harmonic transition-state theory on optB88-vdW//rev-vdW-DF2 gives the reaction NH* + O* → OH* + N* on Mo(110) (remark: the same calculation in rev-vdW-DF2 missed its lab check on barriers) a log₁₀(k1/s⁻¹), forward step, per site with θ = 1 for each adsorbed reactant, T = 200 °C of -3.5, a log₁₀(k1/s⁻¹), forward step, per site with θ = 1 for each adsorbed reactant, T = 300 °C of -0.6, a log₁₀(k1/s⁻¹), forward step, per site with θ = 1 for each adsorbed reactant, T = 400 °C of 1.4 and a log10(k_rev/s⁻¹) at 300 °C, per site at unit coverages of 7.3.
harmonic transition-state theory on optB88-vdW//rev-vdW-DF2 gives the reaction Ru(hfac)2(CO)2* + O* → Ru(CF3C(O)CC(CF3)O)(hfac)(CO)2* + OH* on Ru(0001) (hfac: hexafluoroacetylacetonate) (remark: the same calculation in rev-vdW-DF2 missed its lab check on barriers) a log₁₀(k1/s⁻¹), forward step, per site with θ = 1 for each adsorbed reactant, T = 200 °C of -10.8, a log₁₀(k1/s⁻¹), forward step, per site with θ = 1 for each adsorbed reactant, T = 300 °C of -6.5, a log₁₀(k1/s⁻¹), forward step, per site with θ = 1 for each adsorbed reactant, T = 400 °C of -3.4 and a log10(k_rev/s⁻¹) at 300 °C, per site at unit coverages of -9.2.